Calculated properties

| formula | system | functional | result |
|---|---|---|---|
| gaseous Se(SiMe3)2 | name: bis(trimethylsilyl)selenium | ωB97M-V without VV10//ωB97X-D3(BJ) | dipole moment 1.74 D |
| gaseous YCl2(NEtMe) | - | PBE0-D3(BJ) | dipole moment 3.50 D; HOMO energy, E_HOMO -6.64 eV; theoretical E_LUMO − E_HOMO 4.52 eV; vibrational zero-point energy 292.6 kJ/mol; S°(298 K) 440 J/(mol K); strongest infrared absorption peak, harmonic wavenumber 367 cm⁻¹ |
| gaseous SiCl(OCH3)3 | - | ωB97X-D3(BJ) | dipole moment 0.05 D |
| gaseous W(OC6H5)Cl4 | - | ωB97X-D3(BJ) | dipole moment 4.75 D |
| gaseous Pd(allyl)(hfac) | hfac: hexafluoroacetylacetonato | PBE0-D3(BJ) | dipole moment 4.11 D; HOMO energy, E_HOMO -7.40 eV; theoretical E_LUMO − E_HOMO 5.05 eV; vibrational zero-point energy 364.8 kJ/mol; S°(298 K) 549 J/(mol K); strongest infrared absorption peak, harmonic wavenumber 1195 cm⁻¹ |
| isolated neutral Ar–Cu diatomic system | lowest state found, positive when the dipole vector (− to +) points toward Cu | scalar-relativistic r2SCAN | dipole moment with the atoms 0.2 Å apart 0.74 D; dipole moment with the atoms 0.25 Å apart -4.77 D; dipole moment with the atoms 0.3 Å apart -4.49 D; dipole moment with the atoms 0.35 Å apart -4.62 D; dipole moment with the atoms 0.4 Å apart -0.57 D; dipole moment with the atoms 0.45 Å apart -3.35 D |
| gaseous Mg(C13H25N2)2 (C13H25N2 has SMILES CC(=CC(C)=NC(C)(C)C)[N-]C(C)(C)C) | from the crystal with space group P21/c, 4 formula units per primitive cell | rev-vdW-DF2 | dipole moment 0.02 D; average length of the Mg–N bonds 2.088 angstrom |
| gaseous WCl5I | - | ωB97X-D3(BJ) | dipole moment 0.83 D |
| isolated neutral Rb–Mo diatomic system | lowest state found, positive when the dipole vector (− to +) points toward Mo | scalar-relativistic r2SCAN | dipole moment with the atoms 0.3 Å apart -1.62 D; dipole moment with the atoms 0.4 Å apart 4.01 D; dipole moment with the atoms 0.45 Å apart -0.06 D; dipole moment with the atoms 0.5 Å apart -0.46 D; dipole moment with the atoms 0.6 Å apart -1.27 D; dipole moment with the atoms 0.7 Å apart -1.52 D |
| gaseous GeH3(NiPr2) | name: (diisopropylamino)germane | ωB97M-V without VV10//ωB97X-D3(BJ) | dipole moment 0.76 D |
| gaseous TiMeF2 | name: difluoro(methyl)titanium | ωB97M-V without VV10//ωB97X-D3(BJ) | dipole moment 1.17 D |
| gaseous Mo(OSi(OSiH3)3)ClF4 | - | ωB97X-D3(BJ) | dipole moment 3.52 D |
| gaseous [Li(NH2)]2 | - | PBE0-D3(BJ) | dipole moment 0.00 D; HOMO energy, E_HOMO -5.73 eV; theoretical E_LUMO − E_HOMO 5.21 eV; vibrational zero-point energy 136.8 kJ/mol; S°(298 K) 289 J/(mol K); strongest infrared absorption peak, harmonic wavenumber 559 cm⁻¹ |
| gaseous Si(OSiH3)3(N(CH3)2) | - | ωB97X-D3(BJ) | dipole moment 1.27 D |
| gaseous Pt(SiClF2)Cl(CO)2 | - | ωB97X-D3(BJ) | dipole moment 0.99 D |
| gaseous AlF3(NMe3) | - | PBE0-D3(BJ) | dipole moment 6.29 D; HOMO energy, E_HOMO -9.49 eV; theoretical E_LUMO − E_HOMO 8.97 eV; vibrational zero-point energy 346.7 kJ/mol; S°(298 K) 401 J/(mol K); strongest infrared absorption peak, harmonic wavenumber 864 cm⁻¹ |